crystal; space group; case; method; remark; result
Au3SbSe4; I-42m, #121; -; r²SCAN+SOC; -; DOS within ~0.2 eV of EF 0.399 states/eV per atom
Cr2In; I4/mmm, #139; -; r²SCAN+rVV10; -; "DOS within ~0.2 eV of EF 0.767 states/eV per atom; mean Fermi speed 3.377 10⁵ m/s"
Sc3RuAl3Sn2; P-62m, #189; -; r²SCAN+rVV10; -; DOS within ~0.2 eV of EF 0.274 states/eV per atom
CoPtSi4; R-3m, #166; -; LDA; -; DOS within ~0.2 eV of EF 0.185 states/eV per atom
SrMgZrPt2; I-4m2, #119; -; BEEF-vdW; -; DOS within ~0.2 eV of EF 0.758 states/eV per atom
ScZrSnN; P63mc, #186; -; PBEsol; -; "DOS within ~0.2 eV of EF 0.401 states/eV per atom; Voigt–Reuss–Hill shear modulus 81.90 GPa; Hill-averaged Young's modulus 204.1 GPa; elastic constant C11 233.4 GPa; elastic constant C12 67.15 GPa; elastic constant C13 92.51 GPa"
Hf2ZnCd; P4/mmm, #123; -; LDA; doubtful: the average over energy may be far from the value at the Fermi level itself, and can even change the other way; DOS within ~0.2 eV of EF 0.839 states/eV per atom
PtTiTe3S; P3m1, #156; -; HSE06+D3(BJ); -; "DOS within ~0.2 eV of EF 0.310 states/eV per atom; spin polarization near EF 73.77 %; highest spin moment of any atom 0.274 μ_B"
AgCo2Al3; P4/mmm, #123; -; WC; -; DOS within ~0.2 eV of EF 0.530 states/eV per atom
TiMo2Sb; P42/mmc, #131; -; optB88-vdW; -; DOS within ~0.2 eV of EF 0.546 states/eV per atom
NiGaO3; P63/mmc, #194; -; HSEsol; -; "DOS within ~0.2 eV of EF 0.140 states/eV per atom; spin polarization near EF 100 %; highest spin moment of any atom 1.234 μ_B"
LuScZnIn; I4/mmm; -3% biaxial strain in the (110) plane; PBEsol; -; "DOS within ~0.2 eV of EF 0.718 states/eV per atom; energy relative to the unstrained structure 9.508 meV atom⁻¹; average in-plane normal stress (+ tensile, − compressive) -2.395 GPa"